{"formula": "tetragonal barium tungsten oxide", "case": "temperature: 600", "xc": "Boltzmann equation in PET-MAD (on a structure that the potential relaxed and DFT didn't)", "direction-averaged lattice thermal conductivity at 600 K from the phonon BTE with a machine-learning interatomic potential [W m-1 K-1]": 1.30, "κL along the highest-κL direction (BTE, MLIP, 600 K) [W m-1 K-1]": 1.40, "smallest eigenvalue of κ_lat (ML potential, phonon BTE, T = 600 K) [W m-1 K-1]": 1.10, "lattice thermal conductivity anisotropy ratio κ_max/κ_min at 600 K (BTE, machine-learned potential)": 1.29, "mean lattice contribution to the thermal conductivity at 600 K with all elements monoisotopic (Boltzmann equation, machine-learnt potential) [W m-1 K-1]": 1.30, "average phonon linewidth as a percentage of frequency at 600 K from a BTE calculation with a machine learning potential (MLP) [%]": 6.4}
{"formula": "hexagonal LaNi4Zn", "sg": "P-6m2", "xc": "DFT-PBEsol", "electrical resistivity due to phonon scattering at 300 K along the least resistive direction [μΩ-cm]": 18.63, "resistivity anisotropy ρ_max/ρ_min": 1.61, "resistivity due to phonon scattering at 77 K, calculated with Ziman's formula [μΩ-cm]": 4.09, "relative temperature coefficient of the electron-phonon resistivity, d(ln ρ)/dT, at 300 K [% per K]": 0.36, "electron mean free time in the Drude model at 300 K [fs]": 19.1, "plasma frequency (PBEsol) [eV]": 3.21}
{"formula": "trigonal Br4CaMg2Te", "sg": "P-3m1", "xc": "hybrid DFT (HSE06)", "computed VBM–CBM gap [eV]": 2.37}
{"formula": "rhombohedral KScSe2", "sg": "R-3m", "xc": "DFT (r2SCAN)", "remark": "without LO-TO splitting", "highest-frequency Γ mode without LO–TO splitting [1/cm]": 279}